{"formula": "Cu₃C", "sg": "P6₃22", "xc": "vdW-DF-C09", "calculated energy gap [eV]": 0.0}
{"formula": "TiMo2", "sg": "Fd-3m", "xc": "HISS", "calculated energy gap [eV]": 0.0}
{"formula": "AlIn₃Zn₂O₈", "sg": "R3̄m", "xc": "GW (G0W0@r2SCAN)", "calculated energy gap [eV]": 3.4}
{"formula": "ZrSn3S6Se2", "sg": "C2/m", "xc": "rev-vdW-DF2", "remark": "doubtful: the gap is so narrow that the bands may be crossed or inverted", "calculated energy gap [eV]": 0.1}
{"formula": "AlV₅", "sg": "Cmmm", "xc": "DFT (LDA)", "calculated energy gap [eV]": 0.0}
{"formula": "ZrMgN₂", "sg": "R3̄m", "case": "at p = 15 GPa", "xc": "DFT-HSE06", "calculated energy gap [eV]": 1.9}
{"formula": "GaCuMg₂Sr", "sg": "I4mm", "case": "with the lattice vectors of SrMg₂AuGa", "xc": "SOGGA11", "calculated energy gap [eV]": 0.0}
{"formula": "Mo3Cr", "sg": "Immm", "case": "+1% biaxial strain in the (001) plane", "xc": "rMS-RPBEl", "calculated energy gap [eV]": 0.0}
{"formula": "GaZnTiMg", "sg": "Pmmm", "xc": "HISS", "calculated energy gap [eV]": 0.0}
{"formula": "Rb2BiSbO4", "sg": "C2", "case": "+3% uniaxial strain along [100]", "xc": "DFT-HSE06", "calculated energy gap [eV]": 3.0}
{"formula": "AlPS₂Te₂", "sg": "P1", "xc": "GW (G0W0@HSE06)", "calculated energy gap [eV]": 2.2}
{"formula": "Ga₇N₂P₂As₃", "sg": "R3m", "case": "biaxial ε_∥ = +1.5%, (0001) plane", "xc": "PBE0", "remark": "doubtful: the k-points may have missed a band edge, or a crossing of bands", "calculated energy gap [eV]": 0.4}
{"formula": "Au₂HfSr", "sg": "P4/mmm", "case": "with the lattice vectors of SrHfPd₂", "xc": "DFT-PBEsol", "calculated energy gap [eV]": 0.0}
{"formula": "vanadium(V) fluoride (VF₅)", "sg": "Cc", "xc": "DD-r2SCANH", "calculated energy gap [eV]": 8.4}
{"formula": "Ta₆O", "sg": "C2/m", "case": "biaxial ε_∥ = -2.4%, (001) plane", "xc": "DFT-HSE06", "calculated energy gap [eV]": 0.0}
{"formula": "Al₃ScO₆", "sg": "P6̄m2", "xc": "DFT-r2SCAN", "calculated energy gap [eV]": 3.1}
{"formula": "SnCa₃Se₄", "sg": "P4/mmm", "case": "at p = 1 GPa", "xc": "DFT-HSE06", "calculated energy gap [eV]": 0.7}
{"formula": "Sn₆Se₅Te", "sg": "C2/m", "xc": "DFT-HSE06", "calculated energy gap [eV]": 0.0}
{"formula": "Al₃InN₃As", "sg": "Pm", "case": "at p = 4 GPa", "xc": "DFT-r2SCAN", "calculated energy gap [eV]": 0.0}
{"formula": "PtTe₅", "sg": "Cmmm", "case": "at p = 1.5 GPa", "xc": "DFT-HSE06", "calculated energy gap [eV]": 0.0}
{"formula": "MgSnO3", "sg": "Cmcm", "xc": "DD-r2SCANH", "calculated energy gap [eV]": 5.2, "experiment": "MgSnO3 (phase not stated): optical gap = 3.38 eV (film, direct allowed, spray-deposited from 1:1 Mg:Sn solution, annealed at 500 C, Tauc plot)"}
{"formula": "Zn₃CuCa₂", "sg": "R3̄m", "xc": "vdW-DF-C09", "calculated energy gap [eV]": 0.0}
{"formula": "ditantalum carbide (Ta₂C)", "sg": "R3̄m", "case": "with the lattice vectors of Hf₂C", "xc": "DFT-r2SCAN", "calculated energy gap [eV]": 0.0, "experiment": "unstrained Ta2C (hexagonal): band gap = 0 eV (metallic, no gap)"}
{"formula": "Pd₂CaPGe", "sg": "I4mm", "xc": "r2SCAN-L", "calculated energy gap [eV]": 0.0}